First-principles data

According to r2SCAN + spin-orbit coupling, K₂Au₂SnS₄ (space group P1̄) has a thermoelectric power of the undoped crystal along its lowest-resistivity direction at 900 K of -659 μV/K, a Seebeck coefficient S of the undoped material at 900 K along the axis of second-highest conductivity of -798 μV/K and a thermoelectric power of the undoped crystal along its least conducting principal axis at 900 K of -688 μV/K.
According to r2SCAN + spin-orbit coupling, Bi₂Ge₃S₆ (space group C2/m) (remark: The undoped crystal's own electrons and holes change the coefficient by 10 μV/K or more up to 10¹⁸ per cm³ at 300 K, up to 10¹⁹ at 600 K and up to 10²⁰ at 900 K, and the second set's often at heavier doping and lower temperature too. Those values, of which some even have their sign reversed, hang on the gap, and on giving electrons and holes the same relaxation time. r2SCAN usually makes a gap too narrow. HSE06 gives these bands a gap of 0.38 eV) has a thermoelectric power of the undoped crystal along its least conducting principal axis at 300 K of 95 μV/K, a thermoelectric power of the undoped crystal along its least conducting principal axis at 600 K of 203 μV/K and a thermoelectric power of the undoped crystal along its least conducting principal axis at 900 K of 199 μV/K.
At the r2SCAN + spin-orbit coupling level, BaAgBiSe₃ (space group P2₁/m) (remark: The undoped crystal's own electrons and holes change the coefficient by 10 μV/K or more up to 10¹⁸ per cm³ at 600 K and up to 10¹⁹ at 900 K, and the second set's often at heavier doping and lower temperature too. Those values, of which some even have their sign reversed, hang on the gap, and on giving electrons and holes the same relaxation time. r2SCAN usually makes a gap too narrow. HSE06 gives these bands a gap of 1.00 eV) shows a thermoelectric power of the undoped crystal along its least conducting principal axis at 300 K of -972 μV/K and a thermoelectric power of the undoped crystal along its least conducting principal axis at 600 K of -282 μV/K.
According to HSE06 + spin-orbit coupling, SrB₂C₂ (space group I4/mcm) has a Seebeck coefficient along a at zero doping and T = 600 K of 155 μV/K, a Seebeck coefficient along a at zero doping and T = 900 K of 87 μV/K, an intrinsic c-axis thermopower at 600 K of -41 μV/K and an intrinsic c-axis thermopower at 900 K of -94 μV/K.
According to r2SCAN + spin-orbit coupling, TlLuTe₂ (space group R3̄m) (remark: The undoped crystal's own electrons and holes change the coefficient by 10 μV/K or more up to 10¹⁸ per cm³ at 900 K, and the second set's often at heavier doping and lower temperature too. Those values hang on the gap, and on giving electrons and holes the same relaxation time. r2SCAN usually makes a gap too narrow. HSE06 gives these bands a gap of 0.79 eV) has an intrinsic Seebeck coefficient at 300 K of 360 μV/K.
According to r2SCAN + spin-orbit coupling, SnTa3S6 (space group P63/mcm) (remark: The undoped crystal's own electrons and holes change the coefficient by 10 μV/K or more up to 10²¹ per cm³ at 300 K, up to 10²¹ at 600 K and up to 10²¹ at 900 K, and the second set's often at heavier doping and lower temperature too. Those values hang on the overlap, and on giving electrons and holes the same relaxation time. r2SCAN can close a real gap. HSE06 gives these bands no gap) has an intrinsic c-axis thermopower at 300 K of 8 μV/K.
According to r2SCAN + spin-orbit coupling, SnSe₃ (space group P2₁/m) (remark: The undoped crystal's own electrons and holes change the coefficient by 10 μV/K or more up to 10²⁰ per cm³ at 300 K, up to 10²⁰ at 600 K and up to 10²¹ at 900 K, and the second set's often at heavier doping and lower temperature too. Those values hang on the overlap, and on giving electrons and holes the same relaxation time. r2SCAN can close a real gap. HSE06 gives these bands no gap) has a thermoelectric power of the undoped crystal along its lowest-resistivity direction at 600 K of -9 μV/K.
According to HSE06 + spin-orbit coupling, BeGeAsP (space group I212121) has a Seebeck coefficient along a at zero doping and T = 600 K of -56 μV/K.
According to HSE06 + spin-orbit coupling, SrYCuTeS₂ (space group Cmcm) has an intrinsic c-axis thermopower at 900 K of 42 μV/K.
According to HSE06 + spin-orbit coupling, BaYCuTeSe₂ (space group Cmcm) has an intrinsic Seebeck coefficient at 600 K of 24 μV/K.
At the HSE06 + spin-orbit coupling level, Ba₂AgSbO₆ (space group I4/m) shows a Seebeck coefficient along a at zero doping and T = 900 K of -602 μV/K and an intrinsic c-axis thermopower at 900 K of 283 μV/K.
At the r2SCAN + spin-orbit coupling level, SrAg₆F₈ (space group R3̄) (remark: The undoped crystal's own electrons and holes change the coefficient by 10 μV/K or more up to 10¹⁸ per cm³ at 600 K and up to 10¹⁹ at 900 K, and the second set's often at heavier doping and lower temperature too. Those values, of which some even have their sign reversed, hang on the gap, and on giving electrons and holes the same relaxation time. r2SCAN usually makes a gap too narrow. HSE06 gives these bands a gap of 2.39 eV; The holes are so heavy that they may hop rather than move in bands, which the calculation assumes) shows a Seebeck coefficient along a at zero doping and T = 600 K of -913 μV/K and an intrinsic c-axis thermopower at 600 K of -928 μV/K.